r2SCAN+rVV10 run on clean 2×1-reconstructed Si(001) surface, band of the symmetric Ge-H stretch of GeH2 bonded to Ge and Si (one mode per cell) at the reacting site after the step Ge2H6(g) → Ge2H5* + H* (at neighbouring atoms of two dimers in one row (bare Si and bare Si)), 2.4 nm² cell (remark: the product may have lower forms) finished: mean length of the stretching bonds = 1.529 Å, Cartesian force constant between the bond's two atoms (along the bond) = 15.9 eV/Å²
GGA-PBEsol run on hydroxylated α-cristobalite SiO2(101) (single silanols, 4.9 OH/nm²), band of the O-H stretch of OH bonded to Hf (the 2nd highest in wavenumber of 3 such; one mode per cell) at the reacting site before the step Hf-O-H* + SiH3(NiPr2) → Hf-O-SiH3* + HNiPr2 (earlier: HfCl4 binds at O-H and loses Cl as HCl, then H2O replaces the grafted group's Cl with OH, releasing HCl (three times)), 1.6 nm² cell finished: mean length of the stretching bonds = 0.969 Å